Within r2SCAN+rVV10, an isolated tungsten adatom on the (110) surface of copper subjected to 3% tensile biaxial strain (remark: functionals disagree on its spin) is found to have a distance to the nearest Cu atom (at the easiest hop's saddle) of 2.43 Å, a height above the clean surface's outermost atom (at the easiest hop's saddle) of 0.96 Å, a Bader charge (at the easiest hop's saddle) of 0.31 e and a magnitude of its Hirshfeld spin moment (at the easiest hop's saddle) of 2.59 μB.